The 193Ir Mössbauer parameters of Hf2FeCo2IrAl2 [P-4m2, tetragonal] was studied in r2SCAN meta-GGA, where its quadrupole splitting (Ir) equals 0.77 mm/s, its field gradient Vzz (Ir) equals 4.66 ×10²¹ V/m² and its field gradient's asymmetry (Ir) equals 0.64.

Ca2IrPd3As4 [P-4m2] was studied in r2SCAN meta-GGA, where its quadrupole coupling size (Ir) equals 215 MHz and its highest NQR line (Ir) equals 108 MHz.

MgZr2C [R3m, rhombohedral] was studied in r2SCAN meta-GGA, where its volume equals 19 Å³/atom.

KHg2Np3Cl12 [C2/m, monoclinic] was studied in r2SCAN+U, where its quadrupole coupling size (Hg) equals 44.2 MHz and its highest NQR line (Hg) equals 22.1 MHz.

Sr2GaIrO6 [P21/c, monoclinic] was studied in r2SCAN meta-GGA, where its theoretical band gap with spin-orbit coupling equals 0.32 eV.

Within r2SCAN with HSE06 band edges, Nb on Hf's site in Hf7ZrO16 [P1] (site 1a at 0.02 0.02 0.5, in the growth that favours it most) is found to have a formation energy with Fermi level in mid gap of -0.48 eV.

Within r2SCAN with HSE06 band edges, Si on V's site in Ca2BiVO6 [Cmc21] (in the growth that favours it most) (remark: further charges may be stable) is found to have a formation energy with Fermi level in mid gap of -0.16 eV.

In the lab, FeNi (L1_0, P4/mmm) shows a magnetic anisotropy constant of 1.3 MJ/m³ (298 K). Within r2SCAN + SOC, FeNi [C2/m, monoclinic] is found to have a magnetic anisotropy constant of 0.52 MJ/m³, a magnetic anisotropy energy of 0.036 meV per magnetic atom, a magnetic anisotropy field of 0.70 T, a magnetic hardness parameter of 0.43 and a bound on the energy product of 645 kJ/m³.

Pd3Pt2Au [P4/mmm, tetragonal] was studied in r2SCAN meta-GGA, where its Curie temperature equals 192 K.

Within r2SCAN meta-GGA, Ce2NHCl2 [Ibam, orthorhombic] is found to have an electrons per atom (filled shells, Ce 5d) of 1.4, a band centre from the valence band top (filled shells, Ce 5d) of -4.15 eV, an electrons per atom (filled shells, Ce 4f) of 1.2, a band centre from the valence band top (filled shells, Ce 4f) of -0.46 eV, an electrons per atom (filled shells, N 2p) of 3.8 and a band centre from the valence band top (filled shells, N 2p) of -2.98 eV.

The 193Ir Mössbauer spectrum of YIrPdSi2 [I-4m2] was studied in r2SCAN meta-GGA, where its quadrupole splitting (Ir) equals -1.56 mm/s, its field gradient Vzz (Ir) equals -10.1 ×10²¹ V/m² and its field gradient's asymmetry (Ir) equals 0.00.

MgPt2Au [I4/mmm, tetragonal] was studied in r2SCAN meta-GGA, where its field gradient Vzz (Au) equals -14.3 ×10²¹ V/m², its field gradient's asymmetry (Au) equals 0.00, its quadrupole coupling size (Au) equals 189 MHz and its highest NQR line (Au) equals 94.6 MHz.

Ga3PSe3 [Pmn21] was studied in r2SCAN meta-GGA, where its rms displacement along one axis at 298 K (Ga) equals 0.100 Å, its rms displacement along one axis at 298 K (P) equals 0.088 Å and its rms displacement along one axis at 298 K (Se) equals 0.105 Å.

Within HSE06 hybrid DFT, NaCu4F8 [C2/m] is found to have a sizes of the largest moments within atomic spheres (Cu) of 0.68 μB.

Within r2SCAN meta-GGA, AgHg2PdF8 [P2/m] is found to have a field gradient Vzz (Hg) of 17.9 ×10²¹ V/m², a field gradient's asymmetry (Hg) of 0.73, a quadrupole coupling size (Hg) of 168 MHz and a highest NQR line (Hg) of 91.0 MHz.

SrFeAlO4 [I-4, tetragonal] was studied in r2SCAN + SOC, where its orbital moments (spins along [110], Fe) equals 0.015 μB and its orbital moments (spins along [1 −1 0], Fe) equals 0.015 μB.

Within r2SCAN with HSE06 band edges, the Al_{Ge} defect in K2ZrGe2O7 [C2/c, monoclinic] (growth conditions giving the lowest defect formation energy) (remark: further charges may be stable) is found to have a formation energy with Fermi level at valence band top (charge 0) of 1.29 eV and a formation energy with Fermi level at valence band top (charge -1) of 3.16 eV.

The 197Au Mössbauer parameters of TbAu3Al7 [R-3c, rhombohedral] was studied in r2SCAN meta-GGA, where its quadrupole splitting (Au) equals -0.72 mm/s, its field gradient Vzz (Au) equals -6.10 ×10²¹ V/m² and its field gradient's asymmetry (Au) equals 0.86.

Valence-band holes in CsH5P2O6 [C2/c, monoclinic] was studied in HSE06 + SOC (remark: The holes are so heavy that they may hop rather than move in bands, which the calculation assumes), where its highest power factor over relaxation time (300 K) equals 11 ×10¹⁰ W/(m K² s), its highest power factor over relaxation time (600 K) equals 15 ×10¹⁰ W/(m K² s) and its highest power factor over relaxation time (900 K) equals 14 ×10¹⁰ W/(m K² s).

The 197Au Mössbauer parameters of FrAuS [Cmcm, orthorhombic] was studied in r2SCAN+rVV10, where its quadrupole splitting (Au) equals -6.02 mm/s, its field gradient Vzz (Au) equals -56.6 ×10²¹ V/m² and its field gradient's asymmetry (Au) equals 0.13.

Within r2SCAN meta-GGA, amorphous Bi62Si25Ti13 oxide (remark: a learned potential made the glass) is found to have a static dielectric constant of 24.655.

Within r2SCAN+rVV10 with HSE06 band edges, a vertical SnS2/Bi2Se3 heterostructure of monolayers is found to have an electron barrier from the lower sheet into the upper of 0.592 eV.

CaCu5-type GdCo5 was studied in r2SCAN meta-GGA, where its plasma frequency equals 4.14 eV, its rms Fermi velocity equals 3.23 ×10⁵ m/s, its resistivity times mean free path equals 12.0 ×10⁻¹⁶ Ω m², its lowest plasma frequency equals 4.01 eV, its highest plasma frequency equals 4.39 eV and its resistivity times mean free path along best axis equals 12.0 ×10⁻¹⁶ Ω m².

Within r2SCAN+rVV10 and r2SCAN, SnGe4Te4Se [R3m, rhombohedral] is found to have an electron polaron mass of 0.20 m_e.